Relaxed structures from a DFT study of these cases:
- trimethylindium adsorbed on a full inhibitor layer of butanethiol (bound by BuSH + OH* → C4H9S* + H2O; 3.3 per nm²) on amorphous HfO2 with 6.7 OH per nm²
- the reaction O-H* + InMe3 → O-InMe2* + CH4 (InMe3 = trimethylindium) at a full inhibitor layer of butanethiol (bound by BuSH + OH* → C4H9S* + H2O; 3.3 per nm²) on amorphous HfO2 with 6.7 OH per nm²
- the reaction [C4H9S]* + InMe3 → Me* + [C4H9S]InMe2 (InMe3 = trimethylindium) at a full inhibitor layer of butanethiol (bound by BuSH + OH* → C4H9S* + H2O; 3.3 per nm²) on amorphous HfO2 with 6.7 OH per nm²
- trimethylindium adsorbed on a full inhibitor layer of butanethiol (bound by BuSH + OH* → C4H9S* + H2O; 3.3 per nm²), less one molecule per cell, on amorphous HfO2 with 6.7 OH per nm²
- the reaction O-H* + InMe3 → O-InMe2* + CH4 (InMe3 = trimethylindium) at a full inhibitor layer of butanethiol (bound by BuSH + OH* → C4H9S* + H2O; 3.3 per nm²), less one molecule per cell, on amorphous HfO2 with 6.7 OH per nm²
- the reaction [C4H9S]* + InMe3 → Me* + [C4H9S]InMe2 (InMe3 = trimethylindium) at a full inhibitor layer of butanethiol (bound by BuSH + OH* → C4H9S* + H2O; 3.3 per nm²), less one molecule per cell, on amorphous HfO2 with 6.7 OH per nm²

They can include metastable forms and reference structures, such as a clean host or a free molecule. Learned potentials proposed many of the starting structures, and made any amorphous part.

A slab (C18H51Hf28InO59S4), relaxed in r2SCAN+rVV10 with the first 49 atoms held:
161
Lattice="11.0452 0 0 -0.3012 10.8186 0 0 0 30" pbc="T T F"
H 3.936 6.808 6
O 4.147 7.473 6.655
H 0.503 1.544 7.021
H 2.618 3.776 7.005
O 1.034 0.885 7.479
O 1.971 3.436 7.627
H 6.892 8.544 7.691
O 1.544 9.102 7.87
O 9.528 8.735 8.066
Hf 3.057 7.979 8.209
H 4.377 10.627 8.22
O 2.018 6.307 8.3
O 4.565 9.685 8.312
O 6.901 8.257 8.61
Hf -0.088 9.996 8.559
O 10.165 4.413 8.75
Hf 2.333 1.742 8.914
O 4.261 1.958 8.916
Hf 1.026 4.792 8.981
H 6.879 6.044 8.958
O 9.872 0.572 9.287
O 6.962 5.309 9.578
O 7.571 2.533 9.751
Hf 8.725 8.243 9.782
O 1.72 0.124 9.932
Hf 5.617 9.168 10.042
O 1.548 3.061 10.13
Hf 8.717 4.309 10.109
O 3.958 7.954 10.117
Hf 5.618 2.347 10.356
O 9.403 6.454 10.389
O 10.53 9.066 10.431
O 5.564 0.263 10.567
Hf 8.797 1.012 10.78
O 7.66 9.826 10.836
O 0.983 5.385 10.872
O 5.046 4.194 10.951
O 6.887 7.56 10.973
O 9.74 2.813 11.216
Hf 6.206 5.764 11.69
O 1.466 8.172 11.661
Hf 0.733 10.249 11.7
Hf -0.152 6.857 11.828
Hf 0.517 3.438 11.92
O 7.726 4.499 11.956
O 4.279 2.079 12.061
O 6.846 1.814 12.203
Hf 3.387 7.977 12.179
O 5.192 9.052 12.168
O 9.977 0.185 12.256
O 1.01 1.497 12.361
O 4.198 6.159 12.368
O 10.277 5.04 12.615
O 2.808 10.189 12.597
Hf 5.139 0.318 12.687
Hf 7.383 8.703 12.739
Hf 4.044 3.972 12.813
O 9.403 8.125 12.808
O 2.045 4.094 13.134
O 6.842 6.856 13.402
O 6.68 10.44 13.524
Hf 7.41 3.174 13.582
O 5.801 4.367 13.615
O 0.442 9.905 13.722
O 0.379 6.856 13.923
Hf 10.784 1.066 13.991
O -0.039 3.151 14.224
O 8.852 1.773 14.29
O 3.032 8.084 14.267
O 3.805 2.75 14.528
Hf 10.275 5.144 14.601
O 4.44 0.135 14.657
Hf 10.146 8.591 14.757
Hf 2.244 10.082 14.753
O 8.274 4.73 14.857
H 4.837 7.112 14.941
O 7.88 8.688 14.934
O 6.472 1.876 14.986
O 1.57 1.206 15.076
Hf 1.915 3.338 15.059
O 3.291 5.208 15.145
Hf 7.9 0.215 15.15
Hf 7.476 6.631 15.293
Hf 1.914 6.834 15.44
O 9.59 10.516 15.351
O 9.509 6.825 15.639
O 5.384 6.779 15.674
O 0.826 5.005 15.844
O 0.932 8.616 15.845
Hf 4.692 1.728 15.965
H 6.482 3.594 16.722
O 5.526 3.546 16.825
Hf 4.357 5.313 16.809
O 3.056 3.102 16.884
O 2.989 6.81 17.158
S 3.046 10.594 17.272
S 6.813 0.604 17.405
H 1.332 1.07 17.421
H 2.77 3.047 17.806
S 6.822 6.187 17.801
H 8.825 4.862 17.862
H 0.798 10.23 17.94
C 1.761 0.276 18.035
H 6.1 9.161 18.152
H 0.096 6.513 18.294
C 7.98 4.976 18.548
H 7.473 4.009 18.622
C 6.451 10.075 18.633
H -0.042 8.229 18.721
H 8.496 9.388 18.652
C 0.367 7.268 19.036
In 2.511 7.335 19.193
S 3.375 4.845 19.312
C 7.786 9.874 19.333
H 5.688 10.384 19.348
H 0.092 1.895 19.448
C 1.888 0.709 19.482
H 8.516 0.034 19.577
H 2.579 1.557 19.562
H 5.675 2.996 19.662
H 8.908 6.43 19.811
H 10.381 4.449 19.874
C 8.469 5.434 19.91
H 10.898 0.242 19.976
H -0.064 6.991 19.996
H 4.999 7.995 20.006
C 0.531 1.097 20.06
H 2.023 10.719 20.079
H 7.331 8.036 20.349
H 3.937 9.381 20.338
C 4.021 8.296 20.379
H 9.091 3.467 20.545
C 9.496 4.486 20.52
H 5.422 5.356 20.468
C 5.189 3.203 20.622
C 4.633 4.618 20.618
H 7.615 5.54 20.589
C 7.638 9.052 20.611
H 4.36 2.491 20.703
H 7.279 1.391 20.789
H 9.757 8.65 20.852
H 6.823 9.471 21.211
H 3.919 7.966 21.415
C 8.915 9.023 21.439
C 0.62 1.55 21.51
H 1.262 2.43 21.602
H 4.141 4.838 21.569
C 6.752 1.562 21.731
H 6.975 3.703 21.718
H 5.964 0.808 21.808
C 6.168 2.966 21.768
H 9.175 10.027 21.787
H 10.683 1.808 21.911
C 9.897 4.921 21.924
H 10.266 5.949 21.923
H 1.042 0.762 22.14
H 10.682 4.285 22.336
H 8.809 8.382 22.317
H 7.458 1.391 22.547
H 9.042 4.885 22.604
H 5.655 3.135 22.722

A slab (C16H46Hf28O59S4), relaxed in r2SCAN+rVV10 with the first 49 atoms held:
153
Lattice="11.0452 0 0 -0.3012 10.8186 0 0 0 30" pbc="T T F"
H 3.936 6.808 6
O 4.147 7.473 6.655
H 0.503 1.544 7.021
H 2.618 3.776 7.005
O 1.034 0.885 7.479
O 1.971 3.436 7.627
H 6.892 8.544 7.691
O 1.544 9.102 7.87
O 9.528 8.735 8.066
Hf 3.057 7.979 8.209
H 4.377 10.627 8.22
O 2.018 6.307 8.3
O 4.565 9.685 8.312
O 6.901 8.257 8.61
Hf -0.088 9.996 8.559
O 10.165 4.413 8.75
Hf 2.333 1.742 8.914
O 4.261 1.958 8.916
Hf 1.026 4.792 8.981
H 6.879 6.044 8.958
O 9.872 0.572 9.287
O 6.962 5.309 9.578
O 7.571 2.533 9.751
Hf 8.725 8.243 9.782
O 1.72 0.124 9.932
Hf 5.617 9.168 10.042
O 1.548 3.061 10.13
Hf 8.717 4.309 10.109
O 3.958 7.954 10.117
Hf 5.618 2.347 10.356
O 9.403 6.454 10.389
O 10.53 9.066 10.431
O 5.564 0.263 10.567
Hf 8.797 1.012 10.78
O 7.66 9.826 10.836
O 0.983 5.385 10.872
O 5.046 4.194 10.951
O 6.887 7.56 10.973
O 9.74 2.813 11.216
Hf 6.206 5.764 11.69
O 1.466 8.172 11.661
Hf 0.733 10.249 11.7
Hf -0.152 6.857 11.828
Hf 0.517 3.438 11.92
O 7.726 4.499 11.956
O 4.279 2.079 12.061
O 6.846 1.814 12.203
Hf 3.387 7.977 12.179
O 5.192 9.052 12.168
O 9.965 0.191 12.264
O 1.006 1.5 12.362
O 4.176 6.149 12.359
O 10.281 5.029 12.604
O 2.8 10.183 12.585
Hf 5.135 0.317 12.681
Hf 7.377 8.719 12.735
Hf 4.018 3.963 12.802
O 9.394 8.112 12.799
O 2.034 4.137 13.19
O 6.812 6.874 13.399
O 6.661 10.449 13.546
Hf 7.373 3.181 13.599
O 5.77 4.391 13.615
O 0.422 9.894 13.71
O 0.398 6.844 13.906
Hf 10.777 1.071 13.996
O 8.833 1.791 14.29
O -0.031 3.139 14.263
O 3.035 8.065 14.265
O 3.778 2.774 14.535
O 4.415 0.156 14.634
Hf 10.282 5.125 14.585
Hf 10.136 8.611 14.744
Hf 2.224 10.081 14.737
O 8.282 4.744 14.794
O 7.901 8.709 14.914
O 6.441 1.916 15.032
O 1.574 1.16 15.066
Hf 1.923 3.32 15.15
Hf 7.886 0.251 15.164
Hf 7.512 6.66 15.26
H 4.914 7.6 15.255
O 3.297 5.211 15.441
Hf 1.887 6.821 15.415
O 9.578 10.535 15.353
O 9.52 6.83 15.599
O 0.909 8.591 15.831
O 0.815 5.022 15.856
O 5.503 7.126 15.87
Hf 4.612 1.706 15.989
O 5.303 3.605 16.809
H 6.266 3.558 16.808
Hf 4.548 5.561 16.92
O 2.843 2.673 16.957
H 8.106 3.801 17.01
O 3.013 7.069 17.165
S 3.153 10.364 17.183
S 6.792 0.675 17.42
H 3.117 7.954 17.554
H 2.973 3.261 17.727
S 7.108 5.885 17.702
H 8.108 8.97 17.73
H 10.273 2.713 17.769
H 0.915 9.957 17.861
H 1.628 0.862 17.963
C 7.997 4.306 17.976
H 9.984 5.15 18.003
C 1.665 10.672 18.204
H 7.366 3.688 18.618
C 9.364 4.479 18.608
H 5.832 9.474 18.558
H 8.782 10.33 18.616
C 8.011 9.55 18.66
C 6.637 10.198 18.703
C 10.061 3.13 18.764
H 9.751 7.429 18.81
H 0.999 3.944 19.104
H 9.376 2.42 19.242
S 3.695 5.068 19.22
H 5.303 3.251 19.31
C 0.299 3.246 19.569
H 9.254 4.955 19.587
H 4.231 0.525 19.66
H 0.8 2.281 19.663
C 9.66 7.991 19.743
H 10.452 8.746 19.749
C 1.954 10.511 19.687
H 6.477 10.699 19.662
H 7.508 7.866 19.903
C 8.284 8.639 19.85
H 2.269 9.481 19.894
H 2.965 1.687 19.988
C 4.834 3.899 20.056
C 3.296 0.667 20.213
H 1.012 10.659 20.232
H 6.45 5.301 20.313
H 0.092 3.615 20.576
H 9.851 7.305 20.572
H 4.208 3.264 20.686
H 7.325 2.994 20.796
H 8.213 9.225 20.775
C 5.879 4.589 20.918
C 6.83 3.59 21.573
C 3.551 0.511 21.704
H 5.373 5.179 21.69
H 8.462 4.988 21.865
H 3.572 10.312 21.938
H 4.329 1.193 22.053
H 6.253 2.879 22.176
H 2.646 0.712 22.284
C 7.877 4.27 22.445
H 8.571 3.548 22.881
H 7.406 4.818 23.264

A slab (C16H46Hf28O59S4), relaxed in r2SCAN+rVV10 with the first 49 atoms held:
153
Lattice="11.0452 0 0 -0.3012 10.8186 0 0 0 30" pbc="T T F"
H 3.936 6.808 6
O 4.147 7.473 6.655
H 0.503 1.544 7.021
H 2.618 3.776 7.005
O 1.034 0.885 7.479
O 1.971 3.436 7.627
H 6.892 8.544 7.691
O 1.544 9.102 7.87
O 9.528 8.735 8.066
Hf 3.057 7.979 8.209
H 4.377 10.627 8.22
O 2.018 6.307 8.3
O 4.565 9.685 8.312
O 6.901 8.257 8.61
Hf -0.088 9.996 8.559
O 10.165 4.413 8.75
Hf 2.333 1.742 8.914
O 4.261 1.958 8.916
Hf 1.026 4.792 8.981
H 6.879 6.044 8.958
O 9.872 0.572 9.287
O 6.962 5.309 9.578
O 7.571 2.533 9.751
Hf 8.725 8.243 9.782
O 1.72 0.124 9.932
Hf 5.617 9.168 10.042
O 1.548 3.061 10.13
Hf 8.717 4.309 10.109
O 3.958 7.954 10.117
Hf 5.618 2.347 10.356
O 9.403 6.454 10.389
O 10.53 9.066 10.431
O 5.564 0.263 10.567
Hf 8.797 1.012 10.78
O 7.66 9.826 10.836
O 0.983 5.385 10.872
O 5.046 4.194 10.951
O 6.887 7.56 10.973
O 9.74 2.813 11.216
Hf 6.206 5.764 11.69
O 1.466 8.172 11.661
Hf 0.733 10.249 11.7
Hf -0.152 6.857 11.828
Hf 0.517 3.438 11.92
O 7.726 4.499 11.956
O 4.279 2.079 12.061
O 6.846 1.814 12.203
Hf 3.387 7.977 12.179
O 5.192 9.052 12.168
O 9.965 0.19 12.264
O 1.005 1.5 12.361
O 4.174 6.149 12.355
O 10.28 5.031 12.603
O 2.8 10.185 12.588
Hf 5.136 0.319 12.683
Hf 7.375 8.715 12.737
Hf 4.019 3.964 12.799
O 9.393 8.115 12.796
O 2.036 4.138 13.187
O 6.81 6.872 13.404
O 6.662 10.447 13.544
Hf 7.371 3.18 13.602
O 5.77 4.391 13.613
O 0.423 9.894 13.71
O 0.396 6.849 13.903
Hf 10.775 1.07 13.995
O 8.832 1.79 14.293
O -0.034 3.14 14.257
O 3.039 8.068 14.266
O 3.78 2.775 14.532
O 4.415 0.154 14.64
Hf 10.281 5.126 14.582
Hf 10.134 8.609 14.739
Hf 2.226 10.084 14.739
O 8.281 4.743 14.802
O 7.898 8.705 14.915
O 6.438 1.909 15.025
O 1.571 1.161 15.061
Hf 1.922 3.315 15.143
Hf 7.884 0.248 15.163
Hf 7.507 6.655 15.27
H 4.915 7.581 15.263
O 3.306 5.214 15.436
Hf 1.889 6.825 15.41
O 9.577 10.532 15.354
O 9.518 6.83 15.595
O 0.825 5.028 15.837
O 0.909 8.591 15.829
O 5.501 7.111 15.883
Hf 4.611 1.711 15.99
O 5.316 3.601 16.816
O 2.845 2.682 16.943
H 6.275 3.547 16.896
Hf 4.532 5.544 16.923
H 8.125 3.811 17.042
O 3.012 7.073 17.162
S 3.114 10.397 17.213
S 6.783 0.663 17.416
H 10.39 2.963 17.383
H 3.108 7.958 17.553
H 2.954 3.283 17.712
H 9.972 5.415 17.71
S 7.112 5.893 17.738
H 0.801 10.107 17.678
H 8.057 8.89 17.806
H 1.625 0.959 17.979
C 8.113 4.37 17.984
C 1.568 10.727 18.144
C 10.42 3.415 18.387
C 9.548 4.673 18.393
H 5.802 9.461 18.531
H 0.414 3.716 18.555
H 8.75 10.288 18.616
H 7.607 3.763 18.736
C 7.972 9.521 18.698
C 6.601 10.185 18.697
H 9.005 1.983 19.226
S 3.585 4.938 19.173
H 10.694 1.521 19.406
C 10.008 2.371 19.418
H 4.748 2.816 19.393
H 9.556 5.127 19.389
H 5.824 4.192 19.628
C 1.704 10.404 19.622
H 6.406 10.691 19.645
H 2.018 9.361 19.747
H 9.107 8.058 19.772
H 3.954 0.436 19.916
C 4.839 3.795 19.875
C 8.224 8.68 19.949
H 7.391 7.985 20.096
H 0.707 10.478 20.075
H 2.63 1.544 20.236
C 2.959 0.505 20.371
H 10.021 2.795 20.426
H 9.271 10.219 21.064
C 8.44 9.522 21.202
C 4.723 3.661 21.383
H 5.732 1.764 21.499
H 7.557 10.111 21.458
H 6.798 3.148 21.617
H 3.739 3.261 21.65
H 4.788 4.654 21.84
C 3.038 0.165 21.852
C 5.824 2.763 21.941
H 3.087 9.959 21.998
H 8.672 8.893 22.064
H 2.056 0.248 22.326
H 3.72 0.829 22.385
C 5.794 2.667 23.46
H 6.578 2.009 23.838
H 4.835 2.279 23.812
H 5.934 3.65 23.914

A slab (C13H40Hf28O59S3), relaxed in r2SCAN+rVV10 with the first 49 atoms held:
143
Lattice="11.0452 0 0 -0.3012 10.8186 0 0 0 30" pbc="T T F"
H 3.936 6.808 6
O 4.147 7.473 6.655
H 0.503 1.544 7.021
H 2.618 3.776 7.005
O 1.034 0.885 7.479
O 1.971 3.436 7.627
H 6.892 8.544 7.691
O 1.544 9.102 7.87
O 9.528 8.735 8.066
Hf 3.057 7.979 8.209
H 4.377 10.627 8.22
O 2.018 6.307 8.3
O 4.565 9.685 8.312
O 6.901 8.257 8.61
Hf -0.088 9.996 8.559
O 10.165 4.413 8.75
Hf 2.333 1.742 8.914
O 4.261 1.958 8.916
Hf 1.026 4.792 8.981
H 6.879 6.044 8.958
O 9.872 0.572 9.287
O 6.962 5.309 9.578
O 7.571 2.533 9.751
Hf 8.725 8.243 9.782
O 1.72 0.124 9.932
Hf 5.617 9.168 10.042
O 1.548 3.061 10.13
Hf 8.717 4.309 10.109
O 3.958 7.954 10.117
Hf 5.618 2.347 10.356
O 9.403 6.454 10.389
O 10.53 9.066 10.431
O 5.564 0.263 10.567
Hf 8.797 1.012 10.78
O 7.66 9.826 10.836
O 0.983 5.385 10.872
O 5.046 4.194 10.951
O 6.887 7.56 10.973
O 9.74 2.813 11.216
Hf 6.206 5.764 11.69
O 1.466 8.172 11.661
Hf 0.733 10.249 11.7
Hf -0.152 6.857 11.828
Hf 0.517 3.438 11.92
O 7.726 4.499 11.956
O 4.279 2.079 12.061
O 6.846 1.814 12.203
Hf 3.387 7.977 12.179
O 5.192 9.052 12.168
O 9.971 0.193 12.262
O 1.009 1.503 12.363
O 4.175 6.147 12.355
O 10.281 5.03 12.606
O 2.798 10.183 12.586
Hf 5.141 0.318 12.679
Hf 7.378 8.715 12.735
Hf 4.02 3.962 12.798
O 9.395 8.115 12.795
O 2.036 4.14 13.192
O 6.812 6.872 13.404
O 6.665 10.447 13.538
Hf 7.375 3.184 13.6
O 5.768 4.39 13.613
O 0.424 9.895 13.709
O 0.391 6.849 13.909
Hf 10.784 1.074 13.996
O 8.84 1.796 14.286
O -0.026 3.144 14.266
O 3.027 8.062 14.263
O 3.779 2.773 14.534
O 4.421 0.146 14.63
Hf 10.273 5.13 14.588
Hf 10.137 8.611 14.742
Hf 2.223 10.083 14.735
O 8.275 4.745 14.81
O 7.903 8.713 14.912
O 6.445 1.906 15.016
O 1.577 1.161 15.07
Hf 1.924 3.333 15.148
Hf 7.896 0.249 15.154
Hf 7.503 6.665 15.272
H 4.92 7.624 15.28
Hf 1.883 6.825 15.422
O 9.585 10.538 15.351
O 3.261 5.188 15.466
O 9.514 6.836 15.604
O 0.908 8.601 15.835
O 0.796 5.026 15.867
O 5.512 7.153 15.893
Hf 4.629 1.703 15.973
O 5.299 3.592 16.817
H 6.254 3.536 16.93
Hf 4.542 5.553 16.923
O 2.85 2.655 16.955
H 8.034 3.797 17.106
O 3.03 7.114 17.139
S 3.194 10.365 17.177
S 6.826 0.661 17.415
H 3.172 8.025 17.451
H 10.192 2.781 17.701
H 3.008 3.181 17.747
S 7.08 5.919 17.736
H 8.274 9.02 17.726
H 9.922 5.247 17.908
H 1.651 0.834 17.959
C 7.971 4.354 18.048
H 1.049 9.911 18.085
C 1.777 10.701 18.28
H 5.95 9.374 18.441
H 1.028 4.166 18.603
C 9.375 4.57 18.574
H 8.829 10.411 18.639
C 10.132 3.253 18.691
C 8.11 9.584 18.653
C 6.695 10.143 18.653
H 7.378 3.772 18.757
H 9.98 7.57 18.851
C 3.904 5.16 19.04
C 0.482 3.473 19.247
H 2.825 5.063 19.202
H 1.048 2.543 19.304
H 9.569 2.556 19.323
H 4.397 0.858 19.436
H 4.401 4.31 19.521
H 9.33 5.066 19.549
H 4.194 6.055 19.609
H 6.455 10.591 19.62
C 2.195 10.728 19.743
C 9.825 8.129 19.778
C 8.407 8.68 19.844
H 10.56 8.937 19.799
H 3.113 1.97 19.87
H 7.688 7.856 19.863
H 2.59 9.744 20.024
C 3.525 0.979 20.088
H 0.445 3.91 20.248
H 1.595 0.063 20.351
H 10.04 7.461 20.613
H 8.268 9.248 20.771
C 3.963 0.916 21.545
H 4.696 1.69 21.776
H 4.111 10.766 21.775
H 3.113 1.052 22.218

A molecule (C6H15InS), relaxed in r2SCAN+rVV10:
23
C6H15InS
C 2.129 1.608 -1.688
C 1.335 0.804 -0.668
C 1.617 1.238 0.763
C 0.869 0.44 1.824
S -0.94 0.752 1.849
H 1.893 2.671 -1.614
H 3.204 1.497 -1.526
H 1.912 1.289 -2.709
H 1.565 -0.262 -0.773
H 0.265 0.916 -0.871
H 2.691 1.133 0.96
H 1.38 2.3 0.878
H 1.221 0.719 2.818
H 1.056 -0.629 1.701
In -1.858 -0.964 0.436
C -3.973 -0.73 0.099
H -4.138 -0.327 -0.901
H -4.393 -0.041 0.828
H -4.484 -1.69 0.169
C -0.511 -2.485 -0.291
H -0.223 -2.245 -1.315
H 0.389 -2.539 0.319
H -1.006 -3.455 -0.289

A slab (C15H47Hf28InO60S3), relaxed in r2SCAN+rVV10 with the first 49 atoms held:
154
Lattice="11.0452 0 0 -0.3012 10.8186 0 0 0 30" pbc="T T F"
H 3.936 6.808 6
O 4.147 7.473 6.655
H 0.503 1.544 7.021
H 2.618 3.776 7.005
O 1.034 0.885 7.479
O 1.971 3.436 7.627
H 6.892 8.544 7.691
O 1.544 9.102 7.87
O 9.528 8.735 8.066
Hf 3.057 7.979 8.209
H 4.377 10.627 8.22
O 2.018 6.307 8.3
O 4.565 9.685 8.312
O 6.901 8.257 8.61
Hf -0.088 9.996 8.559
O 10.165 4.413 8.75
Hf 2.333 1.742 8.914
O 4.261 1.958 8.916
Hf 1.026 4.792 8.981
H 6.879 6.044 8.958
O 9.872 0.572 9.287
O 6.962 5.309 9.578
O 7.571 2.533 9.751
Hf 8.725 8.243 9.782
O 1.72 0.124 9.932
Hf 5.617 9.168 10.042
O 1.548 3.061 10.13
Hf 8.717 4.309 10.109
O 3.958 7.954 10.117
Hf 5.618 2.347 10.356
O 9.403 6.454 10.389
O 10.53 9.066 10.431
O 5.564 0.263 10.567
Hf 8.797 1.012 10.78
O 7.66 9.826 10.836
O 0.983 5.385 10.872
O 5.046 4.194 10.951
O 6.887 7.56 10.973
O 9.74 2.813 11.216
Hf 6.206 5.764 11.69
O 1.466 8.172 11.661
Hf 0.733 10.249 11.7
Hf -0.152 6.857 11.828
Hf 0.517 3.438 11.92
O 7.726 4.499 11.956
O 4.279 2.079 12.061
O 6.846 1.814 12.203
Hf 3.387 7.977 12.179
O 5.192 9.052 12.168
O 9.968 0.188 12.26
O 1.007 1.5 12.36
O 4.176 6.148 12.358
O 10.279 5.031 12.606
O 2.803 10.186 12.591
Hf 5.13 0.314 12.683
Hf 7.374 8.713 12.737
Hf 4.031 3.961 12.807
O 9.396 8.117 12.798
O 2.045 4.126 13.184
O 6.812 6.871 13.398
O 6.661 10.448 13.537
Hf 7.386 3.181 13.595
O 5.78 4.388 13.617
O 0.426 9.9 13.71
O 0.399 6.843 13.904
Hf 10.775 1.072 13.991
O -0.026 3.145 14.249
O 8.842 1.795 14.29
O 3.044 8.07 14.267
O 4.421 0.15 14.649
O 3.798 2.776 14.556
Hf 10.278 5.129 14.587
Hf 10.133 8.608 14.74
Hf 2.223 10.083 14.744
O 8.279 4.742 14.812
O 7.889 8.703 14.917
O 6.464 1.916 15.03
O 1.56 1.171 15.066
Hf 1.926 3.321 15.13
Hf 7.881 0.245 15.155
H 4.86 7.436 15.17
Hf 7.498 6.652 15.268
O 3.295 5.221 15.406
Hf 1.896 6.817 15.406
O 9.577 10.531 15.35
O 9.517 6.831 15.597
O 5.451 7.011 15.819
O 0.917 8.598 15.813
O 0.815 5.018 15.852
Hf 4.656 1.699 16.001
H 6.366 3.555 16.818
O 2.947 2.809 16.924
O 5.404 3.562 16.866
Hf 4.526 5.46 16.932
H 8.137 3.882 17.176
O 2.991 7.066 17.174
S 3.067 10.454 17.236
H 1.16 0.545 17.44
S 6.76 0.46 17.414
H 3.101 7.969 17.517
H 5.626 9.033 17.622
S 7.06 5.972 17.73
H 2.63 2.683 17.823
H 10.323 2.998 17.823
H 9.94 5.482 17.887
C 8.049 4.474 18.095
H 0.778 8.897 18.093
C 1.842 0.078 18.154
H 7.279 9.181 18.239
C 6.29 9.646 18.236
H 1.177 4.454 18.512
C 9.443 4.808 18.595
H 9.954 10.505 18.564
C 10.278 3.545 18.777
H 7.495 3.896 18.837
O 3.888 5.169 18.834
C 0.883 9.701 18.825
H 2.133 0.817 18.904
H 3.174 5.763 19.09
H 9.65 8.096 19.148
C 0.639 3.864 19.259
H 4.43 1.963 19.361
C 10.547 10.059 19.372
H 9.777 2.874 19.484
H 1.212 2.955 19.465
H 9.368 5.346 19.546
H 1.523 9.329 19.634
C 5.746 9.785 19.645
H 4.802 10.336 19.611
H 4.861 7.824 19.663
C 9.816 8.843 19.93
H 10.943 0.01 20.146
H 0.616 4.44 20.186
H 6.436 10.385 20.248
H 6.473 7.875 20.333
C 5.527 8.425 20.297
H 8.843 9.114 20.344
C 4.126 2.163 20.393
H 3.076 1.892 20.521
H 6.838 5.622 20.485
H 10.393 8.366 20.726
In 4.468 4.26 20.907
H 4.719 1.508 21.034
H 7.219 4.07 21.255
C 6.524 4.912 21.251
H 2.544 6.227 21.351
C 4.937 8.542 21.694
H 3.976 9.062 21.671
C 2.867 5.353 21.926
H 1.996 4.718 22.092
H 4.776 7.559 22.139
H 6.591 5.413 22.219
H 5.601 9.107 22.352
H 3.206 5.719 22.897

A slab (C15H47Hf28InO60S3), relaxed in r2SCAN+rVV10 with the first 49 atoms held:
154
Lattice="11.0452 0 0 -0.3012 10.8186 0 0 0 30" pbc="T T F"
H 3.936 6.808 6
O 4.147 7.473 6.655
H 0.503 1.544 7.021
H 2.618 3.776 7.005
O 1.034 0.885 7.479
O 1.971 3.436 7.627
H 6.892 8.544 7.691
O 1.544 9.102 7.87
O 9.528 8.735 8.066
Hf 3.057 7.979 8.209
H 4.377 10.627 8.22
O 2.018 6.307 8.3
O 4.565 9.685 8.312
O 6.901 8.257 8.61
Hf -0.088 9.996 8.559
O 10.165 4.413 8.75
Hf 2.333 1.742 8.914
O 4.261 1.958 8.916
Hf 1.026 4.792 8.981
H 6.879 6.044 8.958
O 9.872 0.572 9.287
O 6.962 5.309 9.578
O 7.571 2.533 9.751
Hf 8.725 8.243 9.782
O 1.72 0.124 9.932
Hf 5.617 9.168 10.042
O 1.548 3.061 10.13
Hf 8.717 4.309 10.109
O 3.958 7.954 10.117
Hf 5.618 2.347 10.356
O 9.403 6.454 10.389
O 10.53 9.066 10.431
O 5.564 0.263 10.567
Hf 8.797 1.012 10.78
O 7.66 9.826 10.836
O 0.983 5.385 10.872
O 5.046 4.194 10.951
O 6.887 7.56 10.973
O 9.74 2.813 11.216
Hf 6.206 5.764 11.69
O 1.466 8.172 11.661
Hf 0.733 10.249 11.7
Hf -0.152 6.857 11.828
Hf 0.517 3.438 11.92
O 7.726 4.499 11.956
O 4.279 2.079 12.061
O 6.846 1.814 12.203
Hf 3.387 7.977 12.179
O 5.192 9.052 12.168
O 9.967 0.19 12.26
O 1.005 1.5 12.36
O 4.177 6.148 12.359
O 10.279 5.031 12.607
O 2.803 10.186 12.588
Hf 5.137 0.316 12.68
Hf 7.377 8.713 12.737
Hf 4.03 3.961 12.807
O 9.395 8.118 12.798
O 2.044 4.122 13.185
O 6.817 6.869 13.399
O 6.665 10.448 13.54
Hf 7.387 3.181 13.597
O 5.781 4.385 13.617
O 0.424 9.899 13.709
O 0.395 6.846 13.903
Hf 10.774 1.071 13.993
O 8.839 1.788 14.292
O -0.028 3.144 14.253
O 3.041 8.07 14.261
O 4.423 0.163 14.64
O 3.8 2.783 14.559
Hf 10.276 5.129 14.589
Hf 10.135 8.607 14.742
Hf 2.227 10.085 14.732
O 8.277 4.74 14.819
O 7.89 8.703 14.919
O 6.467 1.915 15.038
O 1.563 1.168 15.063
Hf 1.924 3.318 15.135
Hf 7.883 0.24 15.162
H 4.86 7.443 15.155
Hf 7.498 6.655 15.272
O 3.29 5.219 15.408
Hf 1.893 6.822 15.405
O 9.578 10.529 15.353
O 9.516 6.83 15.601
O 0.817 5.026 15.848
O 5.449 7.021 15.806
O 0.914 8.6 15.814
Hf 4.658 1.704 15.998
H 6.366 3.568 16.83
O 2.943 2.789 16.928
O 5.403 3.578 16.868
Hf 4.524 5.477 16.923
O 3.009 7.1 17.152
S 3.099 10.402 17.199
H 8.264 4.013 17.253
H 1.093 0.204 17.41
S 6.761 0.506 17.431
H 3.153 8.02 17.437
H 0.075 3.289 17.562
S 7.041 6.026 17.749
H 9.67 2.29 17.78
H 2.61 2.602 17.811
H 5.656 9.096 17.843
C 1.552 10.71 18.13
C 8.038 4.549 18.18
H 9.958 5.514 18.235
H 0.951 8.655 18.241
C 10.518 2.747 18.3
C 6.251 9.799 18.431
H 7.243 9.37 18.581
H 0.074 1.932 18.702
H 2.055 0.718 18.812
H 7.414 3.915 18.812
O 3.836 5.223 18.811
C 9.32 4.926 18.905
C 1.083 9.501 18.92
H 10.079 10.148 18.888
H 3.159 5.877 19.018
C 10.074 3.695 19.407
H 3.797 1.956 19.495
H 4.662 10.707 19.528
H 10.045 7.767 19.618
C -0.238 9.791 19.628
H 1.845 9.219 19.657
C 5.557 10.118 19.746
H 9.068 5.568 19.754
H 4.56 8.215 19.861
H 2.187 2.572 19.983
H -0.094 4.034 19.967
H 9.441 3.157 20.121
C 3.214 2.386 20.315
H 6.978 7.696 20.308
C 10.256 8.562 20.337
H -0.099 10.609 20.343
H 6.209 10.749 20.361
C 5.153 8.864 20.52
H 6.766 5.09 20.698
H 6.739 3.328 20.949
In 4.139 4.278 20.904
H 9.329 8.784 20.868
H 3.175 1.643 21.114
C 6.325 8.081 21.094
H -0.072 8.172 21.064
C 6.291 4.277 21.249
H 1.858 5.791 21.316
H 4.483 9.163 21.332
H 3.275 6.805 21.643
H 5.978 7.224 21.675
C 2.848 5.809 21.78
H 6.924 8.713 21.755
H 6.499 4.431 22.31
H 2.71 5.654 22.852
